Computed values

DFT-HSE06 predicts that Co (space group Im-3m) (remark: doubtful: it includes the strain energy of another functional's geometry) has an energy per atom referenced to the Pm$\bar{3}$n structure of -195.5 meV per atom. TPSS predicts that hcp tantalum (remark: doubtful: it includes the strain energy of another functional's geometry) has an energy per atom referenced to the Pm$\bar{3}$n structure of 259.7 meV per atom.